Calculated properties

crystal  space group  case  functional  remark  result
low-cristobalite SiO2(101) with 4.9 single silanol groups per square nanometre  -  reaction O-Si(nPr)(OMe)2* + H2O + H2O → O-Si(nPr)(OH)(OMe)* + MeOH + H2O (co-reactant's ligand exchange; following O-H* + Si(nPr)(OMe)3 → O-Si(nPr)(OMe)2* + MeOH; the grafted Si is bonded to one O of the surface), 1.63 nm² supercell  rev-vdW-DF2//r2SCAN+rVV10  not checked against measurements  coadsorption energy E_co-ads of both molecules before they react, negative if bound -1.14 eV; energy of reaction between isolated reactants and isolated products 0.06 eV; ΔE_rxn from the separated reactants to the separated products, at the most favourable site found -0.02 eV; pre-desorption reaction energy, from separated reactants to adsorbed products -0.90 eV; combined desorption energy of both gas-phase products 0.96 eV
t-Hf0.5Zr0.5O2:Al (P42/nmc) with 6.25% Al on the cation sublattice and 1.56% charge-compensating V_O on the O sublattice  -  polar-phase (001) in-plane lattice, ε_∥ = 0%, this phase in its lowest-energy epitaxial orientation, single quasirandom Hf15Zr15Al2O63 supercell  r2SCAN+rVV10  the tetragonal cell is distorted, and is tetragonal only on average; the atoms moved further after the cell was relaxed, which leaves some stress  density (ρ) 7.981 g/cm3; effective polar phonon frequency 212 cm⁻¹
ionizing collision of an electron with a free CFI3 molecule producing CI3 + F⁺ + 2e  -  -  B2GP-PLYP-D3(BJ)//ωB97X-D3(BJ)  this method's mean absolute error is over its lab check's limit  thermochemical threshold E_th(0 K) 21.49 eV
Pca2₁ ZrO2 with 3.12% Ca on cation sites, compensated by vacancies on 1.56% of O sites  -  polar-phase (001) in-plane lattice, ε_∥ = -2%, this phase in its lowest-energy epitaxial orientation, single quasirandom Zr31CaO63 supercell  DFT-PBEsol  not checked against measurements  shortest pseudocubic lattice parameter 4.953 Å; b_pc (a_pc ≤ b_pc ≤ c_pc) 5.154 Å; long-axis lattice parameter of the pseudocubic cell 5.282 Å
third transition state in the aqueous cleavage of the In-O bond of [In(OH)3-OSi(OH)3]⁻ (a cluster model of a silicate of In) by HF  -  3 further explicit waters, etchant at 1 mol/L, a path on which the metal first binds the new group; at this point: In-O breaks  B3LYP-D4/C-PCM  -  In–O_LG distance (LG: leaving group) 3.312 Å; magnitude of the imaginary vibrational frequency 54 cm⁻¹
iridium  Fm-3m  P(i) defect, most favorable position, P 6-fold coordinated by Ir  DFT (r2SCAN)  -  P vibrational energy ħω (lowest of three modes, frozen host lattice) 63 meV; intermediate ħω of the three localized P modes in a rigid host lattice 63 meV; vibrational quantum hν of P in a rigid host (stiffest of three modes) 63 meV
the gas-phase reaction MoO2Br2 + Si(OH)(OSiH3)3 → MoO2(OSi(OSiH3)3)Br + HBr  -  second reactant: a molecular model of a lone silanol; surface modeled: silica  transition-state theory with Eckart tunneling on ωB97M-V//ωB97X-D3(BJ)  not checked against measurements  log10 k at 100 °C (high-pressure limit, k in cm³ molecule⁻¹ s⁻¹) -22.1; log10 k at 200 °C (high-pressure limit, k in cm³ molecule⁻¹ s⁻¹) -21.1; log10 k at 300 °C (high-pressure limit, k in cm³ molecule⁻¹ s⁻¹) -20.4; log10 k at 400 °C (high-pressure limit, k in cm³ molecule⁻¹ s⁻¹) -19.9
wurtzite AlN  P63mc  O on N's site next to interstitial H, charge +1, spin 1/2, about Cs symmetry, nucleus: O with 4 Al at 1.93 to 1.98 Å, part of the defect, 2.32 Å from the atom with the most spin  hybrid DFT (HSE06)  this charge is never the stable one  isotropic hyperfine parameter a for ¹⁷O -16.0 MHz; anisotropic part b of the ¹⁷O hyperfine interaction (A∥ = a_iso + 2b) -4.52 MHz; C_Q(¹⁷O) 0.30 MHz; η_EFG 0.18; spin density integrated over the atom's Voronoi cell 0.025 electrons; N_s↑ − N_s↓ in the atom's PAW sphere 0.002 electrons
gas-phase reaction Hf(NMe2)3(NEt2) → Hf(NMe2)3 + NEt2  -  -  a collision-limit estimate on ωB97M(2)//PBE0-D3(BJ)  not checked against measurements  upper limit of log10 k∞ (k∞ in s⁻¹) at 200 °C -24.1; upper limit of log10 k∞ (k∞ in s⁻¹) at 300 °C -16.4; upper limit of log10 k∞ (k∞ in s⁻¹) at 400 °C -11.0
amorphous InGaZnO4 of low density (4.75 g/cm³)  -  O atom (bonded to 2 In and 2 Zn at 2.00 to 2.24 Å), defect-free, quenched sample 2  LAK on r2SCAN geometries  such values missed their lab check; a learned potential made the glass; the sign means little, as η is near 1  ¹⁷O NMR quadrupolar coupling parameter C_Q 3.19 MHz
beta-Ga2O3  C2/m  Cu on Ga's site, charge 0, spin 1, on the Ga site with 6 O at a mean 2.00 Å, about Cs symmetry, nucleus: Cu with 6 O at 1.94 to 2.05 Å, part of the defect and with the most spin  r2SCAN on HSE06 geometries  transition-metal guests' couplings missed their lab check; much of the isotropic part may be the PAW potential's error; the orbital term is left out, and may be large  Fermi contact contribution to the ⁶³Cu hyperfine coupling -247 MHz
gaseous SiFBr3  -  name: tribromofluorosilane  ωB97M-V//ωB97X-D3(BJ)  -  VIE 10.98 eV; adiabatic ionisation potential (AIP) 10.58 eV
the gas-phase dissociative ionization e⁻ + Sn(SH)2 → Sn(SH)⁺ + SH + 2 e⁻  -  -  ωB97M-V//ωB97X-D3(BJ)  not checked against measurements  thermochemical threshold E_th(0 K) 10.08 eV
rhodium aluminide  Pm-3m  free-standing wire, 0.57 nm across and running along [110],, 8-atom Al4Rh4 repeat unit, axial transport at 300 K  RPBE on rescaled r2SCAN geometries  not checked against measurements  ballistic conductance at E − E_F = -0.2 eV 4.76 G₀; ballistic conductance at E − E_F = -0.1 eV 4.25 G₀; ballistic conductance at E − E_F = +0.1 eV 3.96 G₀; ballistic conductance at E − E_F = +0.2 eV 4.01 G₀
pair of neutral As and Br atoms in vacuum  -  lowest potential curve found, separated-atom asymptote set to zero  scalar-relativistic r2SCAN  not checked against measurements  interatomic potential energy U(r) at r = 0.6 Å 1050.5 eV; interatomic potential energy U(r) at r = 0.7 Å 581.9 eV; interatomic potential energy U(r) at r = 0.8 Å 339.0 eV; interatomic potential energy U(r) at r = 0.9 Å 209.1 eV; interatomic potential energy U(r) at r = 1 Å 134.4 eV; interatomic potential energy U(r) at r = 1.1 Å 88.07 eV
silicon  -  V(Si)-Ge(Si), charge -1, spin 3/2, about C3v symmetry, nucleus: Si with 4 Si at 2.36 to 2.37 Å, 6.54 Å from the atom with the most spin, mean of 3 alike  hybrid DFT (HSE06)  the ground state is unsure  spin density integrated over the atom's Voronoi cell 0.030 electrons; N_s↑ − N_s↓ in the atom's PAW sphere 0.002 electrons; l = 1 component of the spin population in the atom's PAW sphere 0.011 electrons; d contribution to the site's PAW-sphere spin magnetisation 0.001 electrons
monoclinic hafnia  -  H(i)-La(Hf), charge -1, spin 1/2, about C1 symmetry, nucleus: Hf with 7 O at 2.04 to 2.24 Å, 5.64 Å from the atom with the most spin  PBEsol on HSE06 geometries  hardly checked against measurements for such a metal; this charge is never the stable one; the orbital term is left out, and may be large; the isotropic part lacks core polarization  ¹⁷⁷Hf isotropic hyperfine parameter a_iso 14.9 MHz; b(¹⁷⁷Hf) in A∥ = a + 2b -0.49 MHz
bimolecular gas-phase insertion step SiH2 + SiH2Cl2 → SiH2ClSiH2Cl  -  -  PW6B95-D3(BJ)//ωB97X-D3(BJ)  the same calculation in ωB97M-V missed its lab check on activation energies  singlet TS enthalpy relative to isolated reactants (T = 298 K) -48.3 kJ/mol
an extra Co atom in amorphous CaMgSi2O6  -  Fermi level at mid-gap  r2SCAN+rVV10 on r2SCAN geometries  not checked against measurements; a learned potential made the glass  stable charge state q 2 e
W(110)/a-Al2O3/W(110)  -  O atom (bonded to 1 Al at 1.77 Å and 1 W at 1.89 Å with an angle of 150°; 2.3 Å into the amorphous Al2O3 from the electrode's outer plane) in a stack  r2SCAN ΔSCF  atoms' shifts narrowly missed their lab check; one small model of the interface; the stack has a lower, rebuilt form; the shift's zero is unsure by a few tenths of an eV  core-level shift (CLS) of O 1s from its mean binding energy in amorphous Al2O3 between 3 and 5.5 Å from the metal -1.36 eV
a shorted capacitor of polar (Pca21) Hf0.5Zr0.5O2 (001) between Mo(111) electrodes  -  8 cation planes thick, ordered alloy, bcc Mo strained to fit the film, abrupt single-domain model, polarization counted from cubic fluorite  TASK on r2SCAN+rVV10 geometries  not checked against measurements; the electrode is strained by up to 6.3%; an electrode reconstructed  electric field across the film thickness (negative when opposing the polarisation) 5.2 MV/cm
MoO2Cl2(a) + SiH3(a) → MoO2Cl(a) + SiH3Cl(a) on a Mo(321) surface  -  -  RPBE//rev-vdW-DF2  this method puts whole depositions too far uphill  ΔE_r (each adsorbed species calculated separately) 1.11 eV
CH2C(OH)CHCO on Ni(111)  -  -  detailed balance with unit sticking on rev-vdW-DF2  this method missed its lab check on binding energies  log₁₀ of the desorption rate coefficient in s⁻¹ at 200 °C -6.9; log₁₀ of the desorption rate coefficient in s⁻¹ at 300 °C -2.3; log₁₀ of the desorption rate coefficient in s⁻¹ at 400 °C 0.8
free-standing (100) slab of polar orthorhombic (Pca21) ZrO2 with 6 cation layers  -  polar axis: c, biaxial strain: +3%, adsorbates: none  r2SCAN+rVV10  the same calculation in HSE06 missed its lab check; it may have no barrier to the lower form; only metastable; the k-mesh can miss a band edge  bulk-referenced ionization potential on the side with the higher vacuum level 7.54 eV; IE from the bulk valence band edge (lower-E_vac face) 7.39 eV
dissociation of Al(CH3CH(CH2)CH3)3Cl* into Al(CH3CH(CH2)CH3)3* and Cl* on Al-terminated γ-TiAl(110)  -  -  rev-vdW-DF2  this method missed its lab check  barrier height from the adsorbed reactant to the transition state 0.67 eV
t-Hf0.5Zr0.5O2:Sb (P42/nmc) with 6.25% Sb on the cation sublattice and 1.56% charge-compensating V_O on the O sublattice  -  σ = 0, single SQS configuration, Hf15Zr15Sb2O63  r2SCAN+rVV10  the tetragonal cell is distorted, and is tetragonal only on average  mean Born effective charge on Sb atoms 4.29 e; mean Born effective charge on Hf atoms 5.30 e; mean Born effective charge on Zr atoms 5.39 e; mean Born effective charge on O atoms -2.68 e
β-silicon nitride  -  Pt(i) defect, charge -1, spin 1/2, about C3h symmetry, nucleus: Pt with 9 N at 2.55 to 2.93 Å and 3 Si at 2.58 Å, part of the defect and with the most spin  hybrid DFT (HSE06)  transition-metal guests' couplings missed their lab check; this charge is never the stable one; the orbital term is left out, and may be large  axial hyperfine parameter b for platinum-195 (defined by A∥ = a + 2b) 17.7 MHz
gas-phase dissociation GeHEt3 → GeHEt2 + C2H5  -  -  r2SCAN-D4//ωB97X-D3(BJ)  not checked against measurements  bond dissociation energy at 0 K 2.93 eV
*SiHCl → *SiH + *Cl on t-MoSi2(112) (tetragonal phase, Si-terminated)  -  -  optB88-vdW//rev-vdW-DF2  not checked against measurements; the surface itself rearranges  ΔE_r (each adsorbed species calculated separately) -0.25 eV
clean TiN (100) facet  -  reaction RuO4 → RuO3* + O* at a full inhibitor layer of trimethoxy(propyl)silane (bound by Si(nPr)(OMe)3 → SiC5H13O2* + CH3O*; 1.7 per nm²), less one molecule per cell,, lateral cell area 1.78 nm², under 10 Pa of gas  transition-state theory on rev-vdW-DF2//r2SCAN+rVV10  not checked against measurements; from a constrained structure, not a true saddle; its electronic state is in doubt; with estimated vibrations  log10 of the probability of reaction per gas-surface collision at 250 °C 0.0
W(110) with 25% of its top-layer atoms replaced by Bi  -  -  r2SCAN+rVV10  the added element's arrangement is assumed  work function φ 4.30 eV
β-Ga2O3 (C2/m) with F on 1.11% of the O sites (6.3×10²⁰ cm⁻³)  -  periodic array of neutral dopants, site beside 3 Ga (1 of them tetrahedral), at the undoped r2SCAN lattice, site symmetry m, no spin-orbit coupling  LAK on r2SCAN geometries  the same calculation in HSE06 missed its lab check; another form is close in energy, and other methods may prefer it  computed shift in bandgap energy from the undoped to the doped crystal (host-like band edges) -0.042 eV